DFT results

At the r2SCAN + T-matrix level, a W_{Ga} center in alpha-gallium(III) oxide (#167) (in the q = +3 charge state) (remark: not checked against measurements; the defect's scattering is probably a little low; a charged defect's resonance can depend on the cell's size) shows a lowest frequency of resonant phonon scattering, identified from phase shifts, sharp or broad of 2.8 THz.

At the PBEsol on r2SCAN geometries level, a Cu_{Mo} center in AlMo3 (#223) (rich limits from the elemental reference phases or the onset of spontaneous vacancy formation, neglecting secondary compound phases) (remark: not checked against measurements) shows a heat of solution of bulk copper at the Mo-rich limit of 1.78 eV and a heat of solution of bulk copper at the Al-rich limit of 1.46 eV.

According to ωB97M-V/SMD//B3LYP-D4, low-k OSG Si-C hydrolysis (aqueous, ethylenediamine-assisted, cluster model Si(OH)F2-CH3) (microsolvated by 3 extra waters, 1 mol/L etchant, associative route) (remark: this method missed its lab check) has an electronic energy change on forming the reactant complex from the isolated reactants of -65.6 kJ/mol, an electronic energy of the first transition structure (Si–O formation accompanied by 2 H transfers) measured from the reactants at infinite separation of -21.4 kJ/mol, an E_el(adduct intermediate) − E_el(separated reactants) of -75.7 kJ/mol, a ΔE(TS2, Si–C cleavage + H transfer) vs. separated reactants of 78.4 kJ/mol and a product complex (PC) electronic energy relative to infinitely separated reactants of -139.6 kJ/mol.

At the scalar-relativistic PBE0 level, a free pair of neutral osmium and mercury atoms (spin treatment: unrestricted, state: lowest found) (remark: unlike r2SCAN's) shows an excess of α over β electrons at an interatomic distance of 2 Å of 2.

According to r2SCAN-D4/SMD//B3LYP-D4 with no outer waters, the aqueous conversion of [NbO(H3SiO4)2(OH)(H2O)2] (distorted octahedral, singlet, ligand bound by 2 O, protonated at O ×6) to [NbO(H3SiO4)2(OH)(H2O)] (square pyramidal, singlet, ligand bound by 2 O, protonated at O ×6) (balanced by liquid water; ligand, in any protonation state: silicate) (remark: not checked against measurements) has a standard Gibbs energy difference (products − reactants) at 25 °C of 7.7 kJ/mol.

According to r2SCAN with half a core hole, an O atom (of a hydroxyl; neighbours Zn at 2.03 Å (which has 4 O), Zn at 2.07 Å (4 O), In at 2.33 Å (6 O); H at 0.965 Å; 0.97 Å from the defect) at interstitial H (charge +1; as a hydroxyl; nearest metals Zn at 2.6 Å, Zn at 2.6 Å, Zn at 2.7 Å, In at 2.9 Å and Ga at 3.1 Å) in InGaZnO4 (amorphous, quench rate = 270 K/ps) (smeared by 1 eV, energy axis anchored to the peak position measured for ZnO) (remark: such values missed their lab check; a learned potential made the glass) has an O K-edge XAS peak position (5th of 5 peaks) of 547.0 eV.

At the r2SCAN on HSE06 geometries level, B on Si's site next to Hf on Si's site in α-quartz SiO2 (P3221) (charge 0, spin 1/2, about C1 symmetry, nucleus: O with 1 B at 1.49 Å and 1 Si at 1.65 Å, 2.09 Å from the atom with the most spin) shows a ¹⁷O quadrupolar coupling constant C_Q of 7.90 MHz and a Voronoi spin population of the atom of 0.408 electrons.

At the transition-state theory on HSE06-D3(BJ)//r2SCAN+rVV10 with a ωB97M-V cluster correction level, the etch step (*Ge)2(*GeH)Ge(CH3) + H2O(g) → (*Ge)2Ge(CH3)(OH) + *GeH2 (H2O breaking the Ge-Ge dimer bond) on (2×1)-reconstructed Ge(100) surface with each dimer atom capped by a single H (1.28 nm² slab model) (remark: r2SCAN+rVV10 missed its lab check on barriers) shows a log₁₀ of the barrier-crossing rate (s⁻¹ per free site) from the gas phase at 25 °C and 1 Torr of -20.0, a log₁₀ of the barrier-crossing rate (s⁻¹ per free site) from the gas phase at 250 °C and 1 Torr of -10.3, a log₁₀ of the barrier-crossing rate (s⁻¹ per free site) from the gas phase at 600 °C and 1 Torr of -5.0, a log10 of the rate constant in s⁻¹ for reaction from the adsorbed state at 25 °C of -13.5 and a log10 of the rate constant in s⁻¹ for reaction from the adsorbed state at 250 °C of -3.0.